According to rev-vdW-DF2, EtCp–SiI3 bond scission in adsorbed cyclo[C(CH2CH3)(SiI3)CHCHCHCH] on Ni/Si-terminated NiSi(111) (both fragments adsorbed) (remark: the saddle is mainly another motion than the bond's breaking; further bonds break past the saddle) has a C-Si bond length in the transition state (breaking bond) of 2.01 Å, a modulus of the imaginary harmonic frequency of the transition structure on a rigid slab of 24 cm-1, a Bader charge on the adsorbate in the transition state (net) of -1.44 e and a ZPE correction to Ea,fwd of -0.03 eV.
According to rev-vdW-DF2, the elementary step cyclo[C(CH2CH3)(SiI2)CHCHCHCH]* → C5H4Et* + SiI2* on the silicon-terminated NiSi2(111) surface (remark: a reactant or product has no intact minimum) has a C-Si bond length in the transition state (breaking bond) of 2.37 Å, a modulus of the imaginary harmonic frequency of the transition structure on a rigid slab of 178 cm-1, a Bader charge on the adsorbate in the transition state (net) of -0.53 e and a ZPE correction to Ea,fwd of -0.06 eV.